transition-state theory on r²SCAN+rVV10 run on clean (110) facet of W, reaction C4H7O* → C3H7* + CO* at a full inhibitor layer of butanoic acid (bound by nPrCOOH → C4H7O* + O* + ½ H2; 4.0 per nm²), cell footprint 1.48 nm² (remark: this method missed its lab check on layers' densities and losses; faster ways of decomposing weren't searched; the product can fall back, so it assumes a further step that takes 1 s; the products may lie far above their lowest places; with estimated vibrations) finished: log10 of the net rate per site in s⁻¹, ignoring competing reactions (150 °C) = -19.9
transition-state theory on HSE06-D3(BJ)//r²SCAN+rVV10 run on amorphous HfO2 surface bearing 6.7 OH groups per nm², reaction C6H15OSi* + H2O → C6H16OSi + OH* at a full inhibitor layer of butyl(dimethylamino)dimethylsilane (bound by SiMe2(nBu)(NMe2) + H* → SiC6H15* + C2H7N; 2.5 per nm²), in-plane cell area 1.19 nm², pressure of the gas 10 Pa (remark: r2SCAN+rVV10 missed its lab check on layers' densities and losses; crowded by its periodic images; one patch of a glass that a learned potential made; other bonds change too; the loss may only thin the layer) finished: log10 of the net rate per site in s⁻¹, ignoring competing reactions (150 °C) = -1.9, log10 of the net rate per site in s⁻¹, ignoring competing reactions (250 °C) = 0.0, log10 of the net rate per site in s⁻¹, ignoring competing reactions (350 °C) = 1.2, log10 of the net rate per site in s⁻¹, ignoring competing reactions (450 °C) = 2.1
transition-state theory on rev-vdW-DF2//r²SCAN+rVV10 run on clean (0001) facet of Ru, reaction [C6H15O3Si]* + Ru(PhEt)(Et-chd) → [C6H15O3Si]Ru(PhEt)* + Et-chd (Ru(PhEt)(Et-chd) = (1-ethyl-1,4-cyclohexadiene)(ethylbenzene)ruthenium) at a full inhibitor layer of trimethoxy(propyl)silane (bound by Si(nPr)(OMe)3 → SiC6H15O3* + ½ H2; 1.9 per nm²), in-plane cell area 1.57 nm², pressure of the gas 10 Pa (remark: not checked against measurements; a spectator ligand has slipped on or left its metal; from a constrained structure, not a true saddle; the products lie above the transition state; with estimated vibrations) finished: log10 of the net rate per site in s⁻¹, ignoring competing reactions (150 °C) = -22.2, log10 of the net rate per site in s⁻¹, ignoring competing reactions (250 °C) = -18.0, log10 of the net rate per site in s⁻¹, ignoring competing reactions (350 °C) = -15.1
transition-state theory on optB88-vdW//r²SCAN+rVV10 run on clean (111) facet of Cu, reaction Ru(chd)(CO)3 → Ru(CO)3* + chd* (Ru(chd)(CO)3 = tricarbonyl(1,3-cyclohexadiene)ruthenium) at a full inhibitor layer of acetylacetone (enol) (bound by Hacac → C5H7O2* + ½ H2; 2.7 per nm²), less one molecule per cell,, in-plane cell area 1.48 nm², pressure of the gas 10 Pa (remark: not checked against measurements; a by-product's leaving isn't counted; a higher saddle may lie on the way; the inhibitors move aside, over an unknown barrier; the product can fall back, so it assumes a further step that takes 1 s; with estimated vibrations) finished: log10 of the net rate per site in s⁻¹, ignoring competing reactions (150 °C) = -1.5, log10 of the net rate per site in s⁻¹, ignoring competing reactions (250 °C) = -3.5, log10 of the net rate per site in s⁻¹, ignoring competing reactions (350 °C) = -5.0
transition-state theory on rev-vdW-DF2//r²SCAN+rVV10 run on dried amorphous SiO2 with 1.4 × 10¹⁴ free OH/cm² and strained, exposed surface Si, reaction O-H* + RuCp2 → O-Ru(C5H5)* + CpH (RuCp2 = bis(cyclopentadienyl)ruthenium), in-plane cell area 1.45 nm², pressure of the gas 10 Pa (remark: this method missed its lab check on sticking probabilities; one patch of a glass that a learned potential made; the slab has a lower form) finished: log10 of the net rate per site in s⁻¹, ignoring competing reactions (150 °C) = -17.9, log10 of the net rate per site in s⁻¹, ignoring competing reactions (250 °C) = -13.5, log10 of the net rate per site in s⁻¹, ignoring competing reactions (350 °C) = -10.6, log10 of the net rate per site in s⁻¹, ignoring competing reactions (450 °C) = -8.6
transition-state theory on r²SCAN+rVV10 run on bare TiN(100), reaction [CH3O]* + Ru(chd)(CO)3 → [CH3O]Ru(chd)(CO)2* + CO (Ru(chd)(CO)3 = tricarbonyl(1,3-cyclohexadiene)ruthenium) at a full inhibitor layer of trimethoxy(propyl)silane (bound by Si(nPr)(OMe)3 → SiC5H13O2* + CH3O*; 1.7 per nm²), less one molecule per cell,, 1.78 nm² cell, gas at 10 Pa (remark: not checked against measurements; a spectator ligand has slipped on or left its metal; with estimated vibrations) finished: log10 of the net rate per site in s⁻¹, ignoring competing reactions (150 °C) = -25.1, log10 of the net rate per site in s⁻¹, ignoring competing reactions (250 °C) = -20.9, log10 of the net rate per site in s⁻¹, ignoring competing reactions (350 °C) = -17.9